Calculated properties

DFT (r2SCAN) run on intermetallic Ti5NbIr6 (space group Immm) finished: density of electronic states g(E) within roughly 0.4 eV on either side of the Fermi level = 0.569 states/eV per atom
DFT (PBEsol) run on SrCuGe (space group P213) finished: density of electronic states g(E) within roughly 0.4 eV on either side of the Fermi level = 0.482 states/eV per atom
GFN1-xTB (tight binding) run on Nb5Se4 (niobium selenide) (space group I4/m) (remark: doubtful: the average over energy may be far from the value at the Fermi level itself, and can even change the other way) finished: density of electronic states g(E) within roughly 0.4 eV on either side of the Fermi level = 1.455 states/eV per atom
mBEEF run on intermetallic Hf3Ni2Zn9 (space group Immm) finished: density of electronic states g(E) within roughly 0.4 eV on either side of the Fermi level = 0.461 states/eV per atom
DFT (LDA) run on intermetallic Hf5AgSn3 (space group P63/mcm), zirconium dopant on a hafnium site (7-fold site), 1 out of 20 finished: density of electronic states g(E) within roughly 0.4 eV on either side of the Fermi level = 0.713 states/eV per atom
OFR2 run on HfTaNbC3 (hafnium tantalum niobium carbide) (space group P3m1) finished: density of electronic states g(E) within roughly 0.4 eV on either side of the Fermi level = 0.412 states/eV per atom
rVV10 run on AgCu2Al5 (space group Cm) finished: density of electronic states g(E) within roughly 0.4 eV on either side of the Fermi level = 0.287 states/eV per atom
N12 run on intermetallic HfRhNi2 (space group P4/mmm), iridium dopant on a rhodium site, 1 out of 8 finished: density of electronic states g(E) within roughly 0.4 eV on either side of the Fermi level = 0.904 states/eV per atom, M_tot per cell = 0.051 μ_B, largest local spin magnetic moment μ_spin = 0.003 μ_B